Computed values

HSE06 hybrid DFT predicts that Zn replacing In (ZnIn) (site 3 of 5) in Ga3 In5 P8 in Cm (1 in 15) has a theoretical highest occupied to lowest unoccupied eigenvalue gap of 0.000 eV.

DFT (PBEsol) gives Hf1 Ir1 Nb2 O8 in Cmmm an elastic Debye temperature θD of 502.1 K.

DFT (PBEsol) gives FePd5Sb in P4/mmm a unit-cell parameter a of 3.911 Å and a lattice parameter c of 7.327 Å.

HSE06 hybrid DFT predicts that the (10-10) surface of TiCu3Al2 in P63/mmc (10.6 Å film) (remark: doubtful: it includes the strain energy of another functional's geometry) has a surface energy σ of 1.9 J/m^2.

r2SCAN meta-GGA gives Ta replacing Nb (TaNb) in Fe1 Nb4 P1 in P4/mcc (1 in 16) an energy of substitution of 0.0 eV.

HSE06 hybrid DFT gives a (10-10)-oriented In3 Ti4 surface in P6_3/m (13.8 Å film) a theoretical band gap of 0.0 eV.

HSE06 hybrid DFT predicts that a (010)-oriented As2 Ba6 Pt1 surface in C2/m (9.2 Å film) has a vacuum work function of 2.2 eV.

DFT (PBEsol) gives Y replacing Ba (YBa) in Ba1 O6 Sc2 Zr1 in Pmn2_1 (1 in 4) an energy of substitution of 0.2 eV.